Simulation summary

Ag1 Al1 Cd2 S4 (I-42m, no. 121) by DFT-PBEsol => lowest optical-branch frequency at the BZ center (negative for an imaginary mode) 42.54 1/cm
Bi1 Br6 Rb1 Sr1 (P312, no. 149) by DFT-HSE06 => lowest optical-branch frequency at the BZ center (negative for an imaginary mode) 19.53 1/cm
Ca1 F6 Li1 Zn1 (P312, no. 149), in the LiSrZnF6 lattice by PET-MAD-S 1.6 (machine-learned potential) => lowest optical-branch frequency at the BZ center (negative for an imaginary mode) 141.5 1/cm
Ga5 P4 Sb1 (I-4m2, no. 119), in the In5P4Sb lattice by GFN1-xTB (tight binding) => lowest optical-branch frequency at the BZ center (negative for an imaginary mode) 46.10 1/cm
In1 Lu2 O6 Sn3 (C2/m, no. 12), -2% (010) biaxial strain by SevenNet-l3i5 (machine-learned potential) => lowest optical-branch frequency at the BZ center (negative for an imaginary mode) 42.15 1/cm
Cu1 O1 (F-43m, no. 216), +1.2% [110] uniaxial strain by DFT-PBEsol => lowest optical-branch frequency at the BZ center (negative for an imaginary mode) 322.4 1/cm
Ge1 N2 O1 Si1 (P1, no. 1), +1.5% (001) biaxial strain by PET-OMat-S (machine-learned potential) => lowest optical-branch frequency at the BZ center (negative for an imaginary mode) 146.1 1/cm
Ga2 In1 Lu1 N4 (I-4, no. 82) by DFT-r2SCAN => lowest optical-branch frequency at the BZ center (negative for an imaginary mode) 135.8 1/cm, average electronic part of the relative permittivity 6.183, zero-frequency electronic refractive index (directional average) 2.487, birefringence Δn (ne − no) -0.037